## half-Heusler LiCdAs [F-43m]
PBEsol results
G_Hill: 32.13 GPa
aggregate Young's modulus Y (VRH): 80.08 GPa
c11: 89.06 GPa
c12: 34.38 GPa
c44: 35.78 GPa
Poisson's ratio νH in the Hill approximation: 0.246

## TiSi₃O₈ [Cmmm]
PBEsol results
G_Hill: 172.8 GPa
aggregate Young's modulus Y (VRH): 428.1 GPa
Poisson's ratio νH in the Hill approximation: 0.238
polycrystalline longitudinal sound velocity: 10.89 km/s
transverse acoustic velocity vT in polycrystalline form: 6.382 km/s

## LaYSiSe [R3m]
PET-MAD-S 1.6 (machine-learned potential) results
G_Hill: 31.09 GPa
aggregate Young's modulus Y (VRH): 79.25 GPa
c11: 92.16 GPa
c12: 31.44 GPa
c13: 46.27 GPa
c33: 98.14 GPa

## LaEr₂NC₂ [P-3m1]
MACE-MPA-0 (machine-learned potential) results
G_Hill: 44.69 GPa
aggregate Young's modulus Y (VRH): 117.0 GPa
c11: 160.9 GPa
c12: 54.94 GPa
c13: 74.00 GPa
c33: 204.9 GPa

## CaCd₃F₄Cl₄ [Pm]
rVV10 results
G_Hill: 13.03 GPa
aggregate Young's modulus Y (VRH): 34.27 GPa
ω_max(Γ) of the simulation cell: 352.7 cm⁻¹
energy of mixing ΔE_mix (reference states: CdFCl and CaFCl, both in space group R-3m): -3.826 meV per atom
Poisson's ratio νH in the Hill approximation: 0.315

## TiSiC2 [Pmc21]
SevenNet-0 (machine-learned potential) results
remark: doubtful: the cell is unstable against strain in DFT
G_Hill: 41.43 GPa
aggregate Young's modulus Y (VRH): 114.3 GPa
Poisson's ratio νH in the Hill approximation: 0.379
polycrystalline longitudinal sound velocity: 7.705 km/s
transverse acoustic velocity vT in polycrystalline form: 3.398 km/s
θD from elastic constants: 505.0 K

## Pb₂ZnSn₃S₆ [C2/m]
PBEsol results
G_Hill: 19.42 GPa
aggregate Young's modulus Y (VRH): 50.60 GPa
Poisson's ratio νH in the Hill approximation: 0.303
polycrystalline longitudinal sound velocity: 3.353 km/s
transverse acoustic velocity vT in polycrystalline form: 1.783 km/s

## In₂SSeTe [Cm]
PET-OMat-S+D3(BJ) (machine-learned potential) results
G_Hill: 13.28 GPa
aggregate Young's modulus Y (VRH): 33.84 GPa
Poisson's ratio νH in the Hill approximation: 0.274
polycrystalline longitudinal sound velocity: 2.869 km/s
transverse acoustic velocity vT in polycrystalline form: 1.600 km/s
θD from elastic constants: 170.7 K

## Fe₂Pt₂Al [C2/m]
MACE-MPA-0 (machine-learned potential) results
G_Hill: 59.27 GPa
aggregate Young's modulus Y (VRH): 160.9 GPa
Poisson's ratio νH in the Hill approximation: 0.357
polycrystalline longitudinal sound velocity: 4.603 km/s
transverse acoustic velocity vT in polycrystalline form: 2.170 km/s
θD from elastic constants: 302.0 K

## ZrTi₂AgIn₂ [I4/mmm]
PET-OMat-S (machine-learned potential) results
G_Hill: 42.71 GPa
aggregate Young's modulus Y (VRH): 111.4 GPa
c11: 134.5 GPa
c12: 68.05 GPa
c13: 79.38 GPa
c33: 131.8 GPa

## CaPbTi₂O₆ [Amm2]
r2SCAN results
G_Hill: 50.19 GPa
aggregate Young's modulus Y (VRH): 126.8 GPa
Poisson's ratio νH in the Hill approximation: 0.263
polycrystalline longitudinal sound velocity: 5.216 km/s
transverse acoustic velocity vT in polycrystalline form: 2.957 km/s

## ZrTi2S2Se4 [P3m1]
HSE06+D3(BJ) results
G_Hill: 35.34 GPa
aggregate Young's modulus Y (VRH): 84.56 GPa
c11: 138.1 GPa
c12: 27.15 GPa
c13: 13.43 GPa
c33: 64.75 GPa

## ScCuPtSn [F-43m]
PET-MAD-S 1.6 (machine-learned potential) results
G_Hill: 34.59 GPa
aggregate Young's modulus Y (VRH): 94.42 GPa
Poisson's ratio νH in the Hill approximation: 0.365

## CrGaNbVO₈ [Cm]
PBEsol results
G_Hill: 50.37 GPa
aggregate Young's modulus Y (VRH): 128.4 GPa
ω_max(Γ) of the simulation cell: 907.5 cm⁻¹
largest local magnetic moment (spin contribution): 2.360 μ_B
energy of mixing ΔE_mix (reference states: CrGaV₂O₈ and CrGaNb₂O₈, both in space group C2/m): 8.056 meV per atom
Poisson's ratio νH in the Hill approximation: 0.275

## ScAg₂Si₂ [I4/mmm]
SevenNet-l3i5 (machine-learned potential) results
G_Hill: 19.81 GPa
aggregate Young's modulus Y (VRH): 55.80 GPa
c11: 114.5 GPa
c12: 97.57 GPa
c13: 85.73 GPa
c33: 149.5 GPa

## SrCdC₂N₄ [R-3m], 1:1 superlattice
PBEsol results
G_Hill: 17.63 GPa
aggregate Young's modulus Y (VRH): 49.14 GPa
c11: 90.88 GPa
c12: 52.00 GPa
c13: 63.43 GPa
c33: 203.0 GPa

## ZnPt₂Si₂ [C2/m]
MACE-MPA-0 (machine-learned potential) results
G_Hill: 50.30 GPa
aggregate Young's modulus Y (VRH): 135.7 GPa
Poisson's ratio νH in the Hill approximation: 0.349
polycrystalline longitudinal sound velocity: 4.558 km/s
transverse acoustic velocity vT in polycrystalline form: 2.197 km/s
θD from elastic constants: 290.0 K

## BaAl₂Te₄ [I422]
PET-OMAD-S (machine-learned potential) results
G_Hill: 15.25 GPa
aggregate Young's modulus Y (VRH): 37.74 GPa
c11: 36.85 GPa
c12: 14.65 GPa
c13: 14.67 GPa
c33: 58.15 GPa

## SnSi₄C₅ [I-4m2]
PET-OMAD-S (machine-learned potential) results
G_Hill: 145.7 GPa
aggregate Young's modulus Y (VRH): 350.2 GPa
c11: 428.0 GPa
c12: 34.54 GPa
c13: 123.7 GPa
c33: 342.6 GPa

## La₂ZnPtO₆ [R-3]
PET-OMat-S (machine-learned potential) results
G_Hill: 46.60 GPa
aggregate Young's modulus Y (VRH): 126.6 GPa
c11: 225.2 GPa
c12: 146.4 GPa
c13: 103.0 GPa
c33: 196.5 GPa

## Ge₇C [Pmm2]
SevenNet-0 (machine-learned potential) results
remark: doubtful: it relaxed to a cell whose proportions differ from the given one's by over 8%
G_Hill: 19.87 GPa
aggregate Young's modulus Y (VRH): 53.37 GPa
Poisson's ratio νH in the Hill approximation: 0.343
Vickers hardness (empirical model): 3.000 GPa
polycrystalline longitudinal sound velocity: 3.900 km/s
transverse acoustic velocity vT in polycrystalline form: 1.906 km/s

## Ir₄Ni [I4/m]
PET-OMat-S (machine-learned potential) results
G_Hill: 162.1 GPa
aggregate Young's modulus Y (VRH): 412.7 GPa
c11: 486.2 GPa
c12: 209.6 GPa
c13: 217.7 GPa
c33: 461.8 GPa

## MgSc₃Mn₂ [P4/mmm]
PET-OMat-S (machine-learned potential) results
G_Hill: 26.29 GPa
aggregate Young's modulus Y (VRH): 66.69 GPa
c11: 79.62 GPa
c12: 33.76 GPa
c13: 40.21 GPa
c33: 52.10 GPa

## NbWSi [Pnma]
PET-OMat-S (machine-learned potential) results
G_Hill: 111.2 GPa
aggregate Young's modulus Y (VRH): 285.1 GPa
Poisson's ratio νH in the Hill approximation: 0.282
polycrystalline longitudinal sound velocity: 5.858 km/s
transverse acoustic velocity vT in polycrystalline form: 3.225 km/s
θD from elastic constants: 426.6 K